First-principles data

We ran r2SCAN on r2SCAN+rVV10 geometries on one Kr atom in TiSi₂O₆ (amorphous) (remark: not checked against measurements; a learned potential made the glass) and found that its activation energy for permeation, from the gas phase to the top of the easiest path through the glass (median of 5 cells) is 2.29 eV.

We ran RPBE on r2SCAN geometries on vacancy-mediated migration of palladium in PtAl₂ (platinum dialuminide) in Fm3̄m, no. 225 (Al-substitutional, in a pair with V_Al, rich limits at Δμi = 0 or zero vacancy formation energy, whichever is reached first, without other compounds) (remark: the same calculation in r2SCAN missed its lab check; diffusion in real samples may be far faster) and found that its activation energy of diffusion with equilibrium vacancies, Pt-rich is 1.56 eV and its activation energy of diffusion with equilibrium vacancies, Al-rich is 2.88 eV.

We ran harmonic transition-state theory on optB88-vdW//rev-vdW-DF2 on the reaction Rh(EtCp)(cod)* + O* → Rh(EtCp)* + cyclo[CH(O)CH2CH2CHCHCH2CH2CH]* on Rh(100) (cod: 1,5-cyclooctadiene) (remark: the same calculation in rev-vdW-DF2 missed its lab check on barriers; an adsorbed state has a lower form, perhaps behind a barrier; only an estimate, as no saddle converged) and found that its log10 of the forward reaction rate per site in s⁻¹ at unit coverages and 200 °C is -22.3, its log10 of the forward reaction rate per site in s⁻¹ at unit coverages and 300 °C is -16.0 and its log10 of the forward reaction rate per site in s⁻¹ at unit coverages and 400 °C is -11.7.

When the O atom (of those within 4 Å) whose 1s level changes most at an O vacancy (charge 0) in amorphous In-Ga-Zn oxide (In:Ga:Zn = 2:1:3) is calculated with LAK ΔSCF on r2SCAN geometries (remark: not checked against measurements; a learned potential made the glass; some sites may ionize in a larger cell; some sites include a lasting rearrangement of the glass), the mean shift in O 1s core-electron binding energy (ΔCEBE) across the 5 sites whose first coordination shell is 1 In, 1 Ga and 2 Zn, measured from the O average in the defect-free film is 0.30 eV.

When an In atom (bonded to 5 O; to 6 O without the defect; 3.03 Å from the defect) at an O vacancy holding two H (charge 0; as two H on metals; the missing O was bonded to 4 In; nearest metals In at 1.7 Å, In at 2.4 Å, In at 2.4 Å, In at 2.8 Å and Zn at 3.7 Å) in non-crystalline In-Zn oxide of metal composition In:Zn = 2:1 is calculated with HSE06 on r2SCAN geometries (remark: such values missed their lab check, which had only other elements; a learned potential made the glass; includes a lasting rearrangement of the glass; the sign means little, as η is near 1), the nuclear quadrupole interaction constant C_Q(¹¹⁵In) is -190 MHz.

We ran ωB97M-V/SMD//B3LYP-D4 on H₃PO₄-promoted Si–N hydrolysis of the silicon nitride model cluster Si(NH₂)₂F-NH₂ in water (3 additional explicit H₂O, etchant at 1 mol L⁻¹, associative reaction path) (remark: this method missed its lab check; the change with temperature is unreliable; another of the molecules may react from a side branch more easily; ωB97M-V's Si-N barriers are far below those from measured etch rates) and found that its Δ‡G at 80 °C (greatest increase from the reactants or any preceding local minimum) is 49.6 kJ/mol, its log₁₀(k_TST/s⁻¹) per bond (80 °C, [etchant] = 1 M) is 5.5, its Δ‡G at 160 °C (greatest increase from the reactants or any preceding local minimum) is 51.1 kJ/mol and its log₁₀(k_TST/s⁻¹) per bond (160 °C, [etchant] = 1 M) is 6.8.

We ran r2SCAN on r2SCAN+rVV10 geometries on an O atom (in C4H10AlO; bonded to C and Al; accepting an H bond from N) of the adsorbed product of the step N-H* + AlMe2(OiPr) → N-AlMe(OiPr)* + CH4 on (101)-oriented α-cristobalite SiO₂ with 4.9 × 10¹⁴ surface NH₂ groups/cm² (surface coverage 0.61 nm⁻²) (remark: one of several forms of this termination; the surface is metastable, as it has a lower form; the product may have lower forms) and found that its Bader atomic charge q(O) in the electronic ground state is -1.38 e, its O Bader charge (core-hole state, incl. hole charge) is -0.78 e and its Bader electrons gained by the adsorbate upon core-hole creation (overestimates the charge transfer) is 0.12.

We ran HSE06-D3(BJ)//r2SCAN+rVV10 on the reaction La(CF3COO)* + 2 Cl* → La vacancy + LaCl2(CF3COO)(g) at a top La atom (originally bonded to 8 Cl) on LaCl3(10-10) (1.96 nm² cell) (remark: not checked against measurements) and found that its etch product desorption energy is 5.22 eV.

When the ligand transfer F* + Al(CH3)3 → CH3* + AlF(CH3)2, which hands CH3 to a top Hf atom (originally bonded to 6 F) on a-HfOF₂ (surface area of 1.39 nm² per cell) is calculated with HSE06-D3(BJ)//r2SCAN+rVV10 (remark: not checked against measurements; one site of one small amorphous model), the ΔE_ads before reaction (negative if bound) is -1.46 eV, the E_rxn, isolated reactants to isolated products is 0.22 eV, the energy of reaction from the isolated reactants to the adsorbed products, without desorption is -1.75 eV and the energy change on desorption of the gaseous product is 1.97 eV.

When an O atom (bonded to 3 In at 2.06 to 2.16 Å) in amorphous In-Ga-Zn oxide (In:Ga:Zn = 2:1:2) (defect-free, quenched sample 7) is calculated with r2SCAN with semicore states (remark: such values missed their lab check; a learned potential made the glass), the ¹⁷O C_Q is 4.01 MHz.

We ran DD-PBE0 on r2SCAN geometries on the Ni interstitial defect in hydrogenated amorphous silicon nitride with excess Si (SiN:H, 13 at.% H) (charge state q = +2, electron chemical potential at midgap, average over the cells' most stable sites) (remark: not checked against measurements; the glass is a bond-switching model; the glass settled further in some cells) and found that its incorporation energy relative to an isolated Ni atom is -0.61 eV.

When the decomposition CH₃CCHCCH₂* → CH₂CCH* + CH₃C* on θ-CuAl₂(101) with Al/Cu termination is calculated with harmonic transition-state theory on r2SCAN+rVV10//rev-vdW-DF2 (remark: the same calculation in rev-vdW-DF2 missed its lab check on barriers; the surface itself rearranges; a much lower path may exist), the log10 kf(200 °C) in s⁻¹ is -5.8, the log10 kf(300 °C) in s⁻¹ is -2.5, the log10 kf(400 °C) in s⁻¹ is -0.2 and the lg(k_rev/s⁻¹) at 300 °C, site-normalised, unit coverages is 3.8.